Calculated properties

| compound | symmetry | theory | result |
|---|---|---|---|
| FeCoNi2 | Cmmm | r²SCAN | magnetisation μ0M 1.66 T; spin polarisation P(EF) -60 % |
| Al2Cu4HfCa | P-6m2, no. 187 | r²SCAN | total DOS at the Fermi energy calculated with SOC 0.43 per eV per atom; E_coh (SOC) 4.14 eV per atom |
| BaRb2H4 | I-42d, no. 122 | r²SCAN | Ba–H nearest-neighbor distance 2.78 Å; Rb–H nearest-neighbor distance 2.85 Å |
| Ru2Rh3Pt2 | C2/m | r²SCAN | total DOS at the Fermi energy calculated with SOC 1.13 per eV per atom; E_coh (SOC) 5.47 eV per atom |